Calculated properties

| Crystal | Method | Se-L bond length in the reactant (L = leaving ligand, bound through H) [Å] | sum of Wiberg-Mayer bond orders to the leaving ligand | Relaxed force constant of the breaking bond [N/m] | net Bader charge on the leaving group in the reactant [e] | Electronic bond dissociation energy without fragment relaxation [kJ/mol] |
|---|---|---|---|---|---|---|
| the gas-phase reaction SeH2 → SeH + H | PBE0-D3(BJ) | 1.464 | 0.99 | 351 | -0.09 | 346 |